Task: estimate the DFT-r2SCAN result for Rh2CuSb (Fm-3m).
Answer: unscreened plasma energy of free electrons 5.15 eV, lowest plasmon 18.55 eV, plasmonic quality −ε1/ε2 at 633 nm 0.31, sunlight absorbed by an opaque piece 45 %, daylight through a 10 nm film 37 % and mean interband ε2 from 800 to 2500 nm 23

Task: estimate the DFT-r2SCAN result for Sc3Pt2Ga (P4/mmm).
Answer: unscreened plasma energy of free electrons 4.85 eV, least unscreened plasma energy over polarisations 3.45 eV, lowest plasmon 13.06 eV, plasmonic quality −ε1/ε2 at 633 nm 0.37, sunlight absorbed by an opaque piece 40 % and daylight through a 10 nm film 36 %